formula & case & functional & remark & result \\
\hline
interstitial C at the coincidence interface of tetragonal MoSi2(110) with Ru(0001) & one solute atom per 1.24 nm², with Ru strained 1.6% and 1.3% to fit a 7:19 surface-cell match at 4.2° rotation & DFT-PBEsol & not checked against measurements; an idealized interface, with no sites tried inside the Ru & segregation energy from an interstitial site in bulk MoSi2 (negative if bound) (most stable site) -3.49 eV \\
B sitting interstitially at the (211) twin boundary in MoSi$_2$ (C11b structure) & A = 0.85 nm² per solute & DFT-PBEsol & not checked against measurements & segregation energy from an interstitial site in bulk MoSi2 (negative if bound) (most stable site) -1.27 eV \\
interstitial O at the coincidence interface of tetragonal MoSi2(110) with N-terminated TiN(111) & most stable interstitial site, one solute atom per 0.71 nm², matched at 4:9 surface cells, rotated by 0.1°, TiN strained by 0.9% and 0.6% & DFT-r2SCAN & not checked against measurements; an idealized interface, with no sites tried inside the TiN & segregation energy from an interstitial site in bulk MoSi2 (negative if bound) -3.62 eV \\
interstitial O at the coincidence interface of tetragonal MoSi2(110) with two sheets of graphene & one solute atom per 0.71 nm², matched at 4:13 surface cells, rotated by 13.9°, graphene strained by 2.1% and 1.8% & r2SCAN+rVV10 & not checked against measurements; an idealized interface, with no sites tried inside the graphene & segregation energy from an interstitial site in bulk MoSi2 (negative if bound) (most stable site) -4.46 eV \\
N (interstitial) at the CSL interface between MoSi$_2$(110) (tetragonal) and TaN(0001) (WC prototype, Ta-terminated) & most stable interstitial site, solute density one per 0.71 nm², cells matched 4:9 at the surfaces, in-plane twist 0.1°, TaN strains 2.8% and 2.5% & DFT-r2SCAN & not checked against measurements; an idealized interface, with no sites tried inside the TaN & segregation energy from an interstitial site in bulk MoSi2 (negative if bound) -4.48 eV \\
interstitial C at the coincidence interface of tetragonal MoSi2(110) with N-terminated wurtzite AlN(000-1) & one solute atom per 0.71 nm², matched at 4:9 surface cells, rotated by 0.1°, AlN strained by -2.8% and -3.1% & RPBE & not checked against measurements; an idealized interface, with no sites tried inside the AlN & segregation energy from an interstitial site in bulk MoSi2 (negative if bound) (most stable site) -3.18 eV \\
interstitial C at the coincidence interface of tetragonal MoSi2(110) with bcc Ta(110) & one solute atom per 1.06 nm², with Ta strained 1.4% and -3.1% to fit a 3:7 surface-cell match at 24.7° rotation & DFT-r2SCAN & not checked against measurements; an idealized interface, with no sites tried inside the Ta & segregation energy from an interstitial site in bulk MoSi2 (negative if bound) (most stable site) -5.03 eV \\